Simulation summary

At the PBE0-D3(BJ)//ωB97X-D3(BJ) level, the gas-phase ion-pair formation e⁻ + PtMe3 → PtMe2⁺ + CH3⁻ + e⁻ (remark: not checked against measurements) shows a thermodynamic energy threshold E_thr at 0 K of 9.69 eV.

According to PBE0-D3(BJ)//ωB97X-D3(BJ), the ionizing electron–Mo(CO)(N₂) collision in the gas phase that yields the Mo(CO) cation, a neutral N₂ fragment and 2 free electrons (remark: not checked against measurements; a ground state's spin is unsure) has a thermodynamic energy threshold E_thr at 0 K of 7.36 eV.

According to PBE0-D3(BJ)//ωB97X-D3(BJ), the gas-phase ion-pair formation e⁻ + BMe2(NSi2H6) → BMe(NSi2H6)⁺ + CH3⁻ + e⁻ (remark: not checked against measurements) has a thermodynamic energy threshold E_thr at 0 K of 9.81 eV.

According to PBE0-D3(BJ)//ωB97X-D3(BJ), the gas-phase ion-pair formation e⁻ + LaCp2 → LaCp⁺ + Cp⁻ + e⁻ (remark: not checked against measurements) has a thermodynamic energy threshold E_thr at 0 K of 7.23 eV.

At the PBE0-D3(BJ)//ωB97X-D3(BJ) level, the gas-phase dissociative electron attachment e⁻ + IF6 → IF5 + F⁻ (remark: not checked against measurements) shows a thermodynamic energy threshold E_thr at 0 K of -2.08 eV.

At the PBE0-D3(BJ)//ωB97X-D3(BJ) level, the gas-phase dissociative electron attachment e⁻ + SiCl2(OH) → SiCl(OH) + Cl⁻ (remark: not checked against measurements) shows a thermodynamic energy threshold E_thr at 0 K of -0.65 eV.

At the B2GP-PLYP-D3(BJ)//ωB97X-D3(BJ) level, the gas-phase dissociative ionization e⁻ + BH2(OSiMe3) → BH(OSiMe3) + H⁺ + 2 e⁻ (remark: not checked against measurements) shows a thermodynamic energy threshold E_thr at 0 K of 17.85 eV.

At the ωB97M-V//ωB97X-D3(BJ) level, the gas-phase ion-pair formation e⁻ + Si(O)MeCl → SiMeCl⁺ + O⁻ + e⁻ (remark: not checked against measurements) shows a thermodynamic energy threshold E_thr at 0 K of 13.15 eV.

According to B2GP-PLYP-D3(BJ)//ωB97X-D3(BJ), the gas-phase ion-pair formation e⁻ + GeH(CF3) → GeH⁺ + CF3⁻ + e⁻ (remark: not checked against measurements) has a thermodynamic energy threshold E_thr at 0 K of 8.72 eV.

At the B2GP-PLYP-D3(BJ)//ωB97X-D3(BJ) level, the gas-phase dissociative electron attachment e⁻ + Sb(OEt) → Sb⁻ + OEt (remark: not checked against measurements; a structure keeps a stray imaginary mode) shows a thermodynamic energy threshold E_thr at 0 K of 1.55 eV.

At the ωB97M-V//ωB97X-D3(BJ) level, the gas-phase dissociative electron attachment e⁻ + GaMe2(OEt) → GaMe2 + OEt⁻ (remark: not checked against measurements) shows a thermodynamic energy threshold E_thr at 0 K of 2.46 eV.

According to ωB97M-V//ωB97X-D3(BJ), the IrClBr⁺ + Cl + 2e⁻ channel in electron ionization of gaseous IrCl₂Br (remark: not checked against measurements; a ground state's spin is unsure) has a thermodynamic energy threshold E_thr at 0 K of 12.32 eV.